Relaxed structures from a DFT study of the gas-phase addition Mo((CH3)3CN)2(N(CH3)2)2 + SiH4 → Mo((CH3)3CNH)((CH3)3CN)(N(CH3)2)2(SiH3)

They can include metastable forms and fragments. Learned potentials proposed many of the starting structures.

A free molecule (12 C, 34 H, 1 Mo, 4 N and 1 Si atoms, singlet), relaxed in ωB97X-D3(BJ):
52
pbc="F F F"
Mo -0.406 -0.653 0.139
C -1.517 1.853 -3.182
H -2.577 2.055 -2.959
H -1.459 0.902 -3.73
H -1.15 2.656 -3.842
C -0.699 1.787 -1.88
C 0.764 1.472 -2.209
H 1.194 2.293 -2.805
H 0.864 0.541 -2.778
H 1.36 1.37 -1.289
C -0.764 3.158 -1.183
H -0.343 3.954 -1.819
H -1.809 3.425 -0.952
H -0.209 3.131 -0.235
N -1.292 0.785 -0.972
H -2.179 1.167 -0.672
C 1.741 0.197 3.381
H 2.5 0.715 3.988
H 0.744 0.445 3.777
H 1.898 -0.887 3.482
C 1.852 0.627 1.911
C 3.196 0.184 1.317
H 3.311 -0.908 1.397
H 4.03 0.664 1.853
H 3.257 0.462 0.254
C 1.675 2.145 1.786
H 2.438 2.669 2.383
H 0.678 2.444 2.143
H 1.777 2.461 0.738
N 0.797 -0.036 1.175
C -2.15 -2.911 0.483
H -2.29 -2.578 -0.558
H -3.081 -2.688 1.038
H -2.013 -4.008 0.465
N -0.993 -2.265 1.078
C -0.766 -2.679 2.446
H -1.644 -2.485 3.09
H 0.094 -2.145 2.865
H -0.557 -3.765 2.479
C -0.638 -1.686 -2.78
H -0.076 -1.327 -3.667
H -0.874 -2.754 -2.96
H -1.58 -1.126 -2.718
N 0.116 -1.523 -1.561
C 1.378 -2.234 -1.589
H 2.027 -1.877 -2.415
H 1.225 -3.322 -1.73
H 1.925 -2.095 -0.645
Si -2.123 0.409 1.634
H -3.472 0.288 0.992
H -2.271 -0.176 3.001
H -1.908 1.872 1.835

A free molecule (12 C, 34 H, 1 Mo, 4 N and 1 Si atoms, singlet), relaxed in ωB97X-D3(BJ):
52
pbc="F F F"
Mo -0.488 -0.588 0.174
C 1.011 1.184 -2.274
H 1.026 0.196 -2.751
H 1.554 1.891 -2.92
H 1.555 1.105 -1.32
C -0.418 1.687 -2.047
C -0.354 3.111 -1.466
H -1.369 3.512 -1.313
H 0.185 3.798 -2.14
H 0.153 3.103 -0.49
C -1.168 1.732 -3.39
H -1.194 0.739 -3.86
H -2.208 2.066 -3.239
H -0.685 2.434 -4.09
N -1.159 0.838 -1.092
H -2.007 1.342 -0.867
C 3.15 -0.039 1.4
H 3.26 0.163 0.323
H 4.017 0.389 1.926
H 3.153 -1.13 1.55
C 1.846 0.572 1.93
C 1.827 2.089 1.709
H 0.858 2.508 2.018
H 2.625 2.571 2.295
H 1.984 2.327 0.648
C 1.663 0.249 3.419
H 2.46 0.724 4.013
H 0.69 0.62 3.776
H 1.707 -0.838 3.589
N 0.744 -0.025 1.207
C -1.163 -2.351 2.622
H -0.261 -1.884 3.033
H -1.085 -3.446 2.754
H -2.034 -2.001 3.209
N -1.293 -2.034 1.216
C -2.497 -2.593 0.626
H -3.413 -2.217 1.121
H -2.562 -2.336 -0.444
H -2.49 -3.696 0.703
C -0.729 -1.835 -2.661
H -0.093 -1.622 -3.544
H -1.597 -1.164 -2.691
H -1.086 -2.879 -2.765
N -0.01 -1.657 -1.423
C 1.159 -2.508 -1.333
H 1.68 -2.357 -0.376
H 0.884 -3.58 -1.398
H 1.879 -2.298 -2.15
Si -2.121 0.788 1.496
H -3.451 0.763 0.804
H -1.746 2.23 1.583
H -2.386 0.347 2.899
